Compound, Symmetry, Theory, Remark, Result
CeCoC2, "Cc, No. 9", r2SCAN meta-GGA, -, stiffness matrix element C44 67.4 GPa; stiffness matrix element C55 68.5 GPa; stiffness matrix element C66 90.3 GPa; stiffness matrix element C15 8.9 GPa; stiffness matrix element C25 0.5 GPa; stiffness matrix element C35 9.5 GPa
YZn9In2, "R-3m, No. 166", r2SCAN meta-GGA, -, interband imaginary permittivity ε″ at 0.5 eV 156; interband imaginary permittivity ε″ at 0.75 eV 119; interband imaginary permittivity ε″ at 1 eV 76; interband imaginary permittivity ε″ at 1.25 eV 52; interband imaginary permittivity ε″ at 1.5 eV 46; interband imaginary permittivity ε″ at 2 eV 32
rhombohedral DyOF, -, r2SCAN meta-GGA, -, volume per atom 13.0 A^3/atom
BaMgZn2In2, "P-3m1, No. 164", r2SCAN meta-GGA, -, "free-carrier plasma frequency 4.47 eV; square root of the mean-square Fermi velocity 6.81 ×10⁵ m/s; electrical resistivity times electron MFP 17.8 ×10⁻¹⁶ Ω m²; ω_p,min 3.82 eV; maximum plasma energy ħω_p 4.76 eV; ρλ product along the best axis 16.4 ×10⁻¹⁶ Ω m²"
Na2Ge2Se5, "Pna2_1, No. 33", r²SCAN+rVV10 shifted to the HSE06 gap, -, calculated onset–gap separation (E_onset − E_gap) 0.05 eV; threshold energy for direct absorption of 10 per micrometer 2.89 eV; coefficient of direct absorption for 589 nm light 0.00 per μm; ideal PCE at 0.5 μm absorber thickness (direct transitions only) 12.7 %
ordered Ba0.25Sr0.5Ca0.25Te, "P2/m, No. 10", r²SCAN+rVV10, -, electron effective mass m_n* (density of states) 0.83 mₑ; N_c at 300 K 1.9e+19 cm⁻³; energy separation between the two lowest conduction bands 0.00 eV; hole eff. mass 0.66 mₑ; density-of-states mass m_d* for holes 0.94 mₑ; effective density of states for holes at T = 300 K 2.3e+19 cm⁻³
K2PrZr(PO4)3, "P2_13, No. 198", r2SCAN meta-GGA, 4f levels left out, calculated minimum direct energy gap 5.24 eV
ScZr7, "Fm-3m, No. 225", r2SCAN meta-GGA, -, colour parameter L* 79; CIE a* 1; b* 5; C* 5
Cs4FeSe4, "P4_2/nmc, No. 137", HSE06 hybrid DFT, -, calculated electronic band gap 0.46 eV
C11H11ClN2O6S, P-1, r²SCAN+rVV10, -, hole effective mass at 6° from [011] 1.6 mₑ; hole effective mass at 8° from the normal to the bc plane 3.9 mₑ; hole effective mass m_h* at 29° from the b* axis 13 mₑ
Y3Mn2Ru4, "P-1, No. 2", r2SCAN meta-GGA, -, "free-carrier plasma frequency 2.60 eV; square root of the mean-square Fermi velocity 2.67 ×10⁵ m/s; electrical resistivity times electron MFP 21.3 ×10⁻¹⁶ Ω m²; ω_p,min 2.00 eV; maximum plasma energy ħω_p 3.20 eV; ρλ product along the best axis 14.7 ×10⁻¹⁶ Ω m²"
Gd3WO6(BO3), "P6_3, No. 173", r2SCAN meta-GGA, -, electron band mass 3.00 mₑ
RbTlBe2F6, "Imma, No. 74", r²SCAN shifted to the HSE06 gap, -, threshold energy for direct absorption of 1 per micrometer 5.45 eV; calculated onset–gap separation (E_onset − E_gap) 0.00 eV; threshold energy for direct absorption of 10 per micrometer 5.56 eV; coefficient of direct absorption for 589 nm light 0.00 per μm; ideal PCE at 0.5 μm absorber thickness (direct transitions only) 0.0 %
MnSi3P3, "P2_1, No. 4", r2SCAN meta-GGA, -, g(E_F) 0.21 per eV per atom
C4H17N8O4PS2, "P-1, No. 2", r²SCAN+rVV10 shifted to the HSE06 gap, -, refractive index in the long-wavelength limit 1.75; high-frequency dielectric constant ε_∞ 3.05; refractive index at 589 nm 1.78; double refraction at long wavelengths 0.189; optical birefringence at 589 nm 0.210; reciprocal dispersive power 28
Cs2LiAs, Cmcm, r²SCAN+rVV10, -, electron effective mass m_n* (density of states) 0.23 mₑ; N_c at 300 K 2.8e+18 cm⁻³; energy separation between the two lowest conduction bands 0.30 eV; hole eff. mass 3.1 mₑ; density-of-states mass m_d* for holes 4.0 mₑ; effective density of states for holes at T = 300 K 2e+20 cm⁻³